Calculated properties

| compound | system | method | remark | result |
|---|---|---|---|---|
| gaseous MoBr(CO)3⁻ | anion of: bromotricarbonylmolybdenum | ωB97M-V//ωB97X-D3(BJ) | - | ground-state spin multiplicity (2S + 1) 1 |
| gaseous OsS2 | name: osmium disulfide | ωB97M-V//ωB97X-D3(BJ) | - | ground-state spin multiplicity (2S + 1) 3 |
| gaseous MnI(CO)2⁻ | anion of: dicarbonyliodomanganese | ωB97M-V//ωB97X-D3(BJ) | spin-contaminated | ground-state spin multiplicity (2S + 1) 4 |
| gaseous Sn(OEt)2 | - | ωB97M-V//PBE0-D3(BJ) | - | ground-state multiplicity 1 |
| gaseous V(SH)4⁻ | anion of: tetrakis(sulfanyl)vanadium | ωB97M-V//ωB97X-D3(BJ) | - | ground-state spin multiplicity (2S + 1) 3 |
| gaseous OsI⁺ | cation of: osmium monoiodide | ωB97M-V//ωB97X-D3(BJ) | - | ground-state spin multiplicity (2S + 1) 5 |
| gaseous MoBr2(CO)2 | name: dibromodicarbonylmolybdenum | ωB97M-V//ωB97X-D3(BJ) | - | ground-state spin multiplicity (2S + 1) 3 |
| gaseous TaOCl⁻ | anion of: chlorooxotantalum | ωB97M-V//ωB97X-D3(BJ) | - | ground-state spin multiplicity (2S + 1) 2 |
| gaseous VO2⁺ | cation of: vanadium dioxide | ωB97M-V//ωB97X-D3(BJ) | - | ground-state spin multiplicity (2S + 1) 1 |
| gaseous CoCp2 | name: bis(cyclopentadienyl)cobalt | ωB97M-V//ωB97X-D3(BJ) | a ground state's spin is unsure | ground-state spin multiplicity (2S + 1) 2 |
| gaseous Ir(MeCp) | name: (methylcyclopentadienyl)iridium | ωB97M-V//ωB97X-D3(BJ) | - | ground-state spin multiplicity (2S + 1) 3 |
| gaseous ZrCl2(OEt)⁻ | anion of: dichloro(ethoxo)zirconium | ωB97M-V//ωB97X-D3(BJ) | - | ground-state spin multiplicity (2S + 1) 1 |